DFT-PBEsol predicts that the band of the symmetric N-C stretch of CH3 bonded to N (mixed with the rock of CH3 bonded to N; one mode per cell) at the reacting site before the step O-H* + O-SiMe2(NMe2)* → (O)2SiMe2* + HNMe2 (earlier: SiMe2(NMe2)2 binds at O-H and loses NMe2 as HNMe2) on amorphous SiO2 with 4.1 OH per nm² (1.5 nm² cell) (remark: such values missed their lab check in r2SCAN+rVV10; one small patch, and a learned potential made the glass) has a ν̃_harm of 950 cm-1.
DFT-PBEsol gives the band of the Si-H stretch of SiH bonded to three Si (5 modes per cell) at the reacting site before the step Si-H* + MoO2Cl2 → Si-MoO2Cl* + HCl on Si(110) slab with a single H atom adsorbed on every top-layer atom (1.3 nm² cell) an intensity-weighted band center in the harmonic approximation of 2083 cm-1.